Calculated properties

* C7H5NO5 (No. 2): rVV10 mean electron mass 3.39 electron masses
* titanite-type CaSi2O5 (No. 15): GGA-PBEsol mean electron mass 0.44 electron masses
* C10H12N2O8Se2 (No. 2): rVV10 mean electron mass 4.09 electron masses
* C7H4NiO2S7 (No. 15), under 1 GPa: r2SCAN+D3(BJ) mean electron mass 3.78 electron masses
* Nb2SrO6 (No. 162), -2.4% biaxial strain parallel to (0001), zero out-of-plane strain: vdW-DF2 mean electron mass 1.40 electron masses
* C2HgN2 (No. 122): HSE06+D3 mean electron mass 1.34 electron masses
* ordered Si0.3Ge0.7 (No. 119): r2SCAN meta-GGA mean electron mass 0.28 electron masses
* Rb2PtC6N6 (P-31m), on the lattice of K2PtC6N6: r2SCAN meta-GGA mean electron mass 5.36 electron masses
* AlBa3O4F (No. 140), at the lattice parameters of Sr3AlO4F: r2SCAN meta-GGA mean electron mass 0.78 electron masses
* SiH8 (No. 119), under 2 GPa: HSE06+D3 (remark: doubtful) mean electron mass 0.67 electron masses
* SrBaLiO6At (No. 216): GGA-PBEsol mean electron mass 0.46 electron masses
* Al2BiLaO6 (No. 123): WC mean electron mass 0.41 electron masses
* SnGa2MgN4 (No. 25): r2SCAN+SOC mean electron mass 0.14 electron masses
* InScBrI3 (P1): r2SCAN+rVV10 mean electron mass 2.69 electron masses
* BiHgBaCs (No. 216): GGA-PBEsol mean electron mass 0.15 electron masses
* TaLa2N3O (No. 71): HISS (remark: doubtful) mean electron mass 0.30 electron masses
* C2HgN2S2 (No. 12): r2SCAN+D4 mean electron mass 0.92 electron masses
* SnAl4GeTe2 (No. 82), under uniaxial strain of +2.4% in the [110] direction: r2SCAN meta-GGA mean electron mass 0.23 electron masses
* C4H5N3O5 (No. 2), (001)-plane biaxial strain: -2.4%: rVV10 (remark: doubtful) mean electron mass 4.86 electron masses
* YLaO2Te (No. 107), (001)-plane biaxial strain: -1.6%: BLYP mean electron mass 5.16 electron masses
* Ca2BaNP (No. 123): TASK mean electron mass 0.30 electron masses
* ZrPbO3 (No. 38): GGA-PBEsol mean electron mass 0.34 electron masses
* monoclinic NbDyO4: HSE06 hybrid DFT mean electron mass 1.15 electron masses
* C16H8F4I2N2O2 (No. 2): HSE06+D3 mean electron mass 1.65 electron masses